rhombohedral SnGa₈Zn₆ (R3̄) was studied in DFT (r2SCAN), where its mean atomic volume equals 17.6 Å³/atom.